KV2S2O (P4/mmm), (001) biaxial strain, ε = +1.6% by DFT-PBEsol -> net magnetization 0.00 μB per atom
Hf2Ti2NbN5 (R-3m), -1.2% biaxial strain in the (0001) plane by DFT-HSE06 -> cell volume per atom 10.4 Å³/atom
CrCo8 (I4/mmm), +0.8% [100] uniaxial strain by DFT-PBEsol (remark: doubtful) -> cell volume per atom 10.5 Å³/atom
SrSe4 (C2/c) by DFT-HSE06 -> theoretical direct gap Eg,dir 1.155 eV